First-principles data

When AlZrOs$_{2}$ (Fm$\bar{3}$m, #225) is calculated with DFT (r2SCAN), the magnetic moment is 0.00 μB/atom.
When Tl (Im-3m) is calculated with DFT (r2SCAN), the magnetic moment is 0.00 μB/atom.
We ran DFT (r2SCAN) on Mg$_{2}$BaF$_{6}$ (Fd$\bar{3}$m, #227) and found that its magnetic moment is 0.00 μB/atom.
We ran r²SCAN+rVV10 on KNa3O2 (R-3m) and found that its magnetic moment is 0.00 μB/atom.
When B20 PtAl (P213) is calculated with DFT (r2SCAN), the magnetic moment is 0.00 μB/atom.
When MgBr$_{2}$ (P$\bar{3}$m1, #164) is calculated with r²SCAN+rVV10, the magnetic moment is 0.00 μB/atom.
When hexagonal Na4ScO2F3 (No. 186) is calculated with DFT (r2SCAN), the magnetic moment is 0.00 μB/atom.
When Rb$_{2}$Ag$_{2}$NiC$_{4}$N$_{4}$ (C2/m, #12) is calculated with DFT (r2SCAN), the magnetic moment is 0.00 μB/atom.
We ran r²SCAN+D4 on MoOF$_{3}$ (I4mm, #107) and found that its magnetic moment is 0.00 μB/atom.
When GaRhZr (P$\bar{6}$2m, #189) is calculated with DFT (r2SCAN), the magnetic moment is 0.00 μB/atom.
We ran r²SCAN+rVV10 on Ag$_{2}$TeBr$_{4}$ (P$\bar{1}$, #2) and found that its magnetic moment is 0.00 μB/atom.
When Al2Si2O5(OH)4 (P1) is calculated with r²SCAN+D4, the magnetic moment is 0.00 μB/atom.